wurtzite gallium(III) nitride [P63mc], As_{N}–As_{N}, charge +1, spin 1/2, about Cs symmetry, nucleus: Ga with 2 N at 1.87 Å and 2 As at 2.29 Å, 2.29 Å from the atom with the most spin by r2SCAN on HSE06 geometries (remark: the isotropic part lacks core polarization; in a test radical the isotropic part was over 25% off the all-electron value) → gallium-69 contact hyperfine constant -25.8 MHz, axial hyperfine coupling constant b of ⁶⁹Ga (with A∥ = a + 2b) 26.9 MHz
β-Ga2O3 [C2/m], Bi on Ga's site, charge +1, spin 1/2, on the Ga site with 6 O at a mean 2.00 Å, about Cs symmetry, nucleus: Ga with 4 O at 1.81 to 1.85 Å, 3.44 Å from the atom with the most spin, mean of 2 alike by HSE06 (remark: the isotropic part lacks core polarization) → gallium-69 contact hyperfine constant 13.8 MHz, axial hyperfine coupling constant b of ⁶⁹Ga (with A∥ = a + 2b) 2.02 MHz